Rh(acac)(CO)2 adsorbed on Rh(211) precovered with 5.6 Al per nm², 1.78 nm² cell, acac: acetylacetonate | rev-vdW-DF2 (remark: it may split as it lands) | shortest Rh(adsorbate)–Rh(surface) bond length 2.70 angstrom | d_min(O–Al), adsorbate O to surface Al 1.90 angstrom | d_min(C–Rh), adsorbate C to surface Rh 1.95 angstrom | r_max(Rh–C), adsorbate-internal bonds 2.26 angstrom | longest C-C bond length in the adsorbate 1.50 angstrom | r_max(C–O), adsorbate-internal bonds 1.40 angstrom